Calculated properties

At the RPBE//r²SCAN+rVV10 level, the removal of one surface atom as Si(g) on initially bare 4H-SiC(112̄0) after adsorption of 14.9 S per nm² (1.07 nm² cell) (remark: not checked against measurements; a rebuilt layer, which a real surface needn't reach; an upper bound) shows a ΔE_rem (minimum over sites found, any ligands supplied by the surface) of 4.86 eV.

According to RPBE//r²SCAN+rVV10, the removal of one surface atom as Si(g) on initially bare Si(100), with buckled dimers (p(2×2)), after adsorbing 6.8 N per nm² (1.18 nm² cell) (remark: not checked against measurements; a rebuilt layer, which a real surface needn't reach; an upper bound) has a ΔE_rem (minimum over sites found, any ligands supplied by the surface) of 4.59 eV.